Mg₃Y₄Ag (P4/mmm), in the Mg₃La₄Ag lattice by DFT-r2SCAN → mean nearest-neighbour (NN) spacing 3.374 angstrom, mean first-shell distance at the Y site 3.537 angstrom
CaLiGa₃ (I-4m2) by DFT (LDA) → DOS near EF (about ±0.2 eV) 0.356 states/eV per atom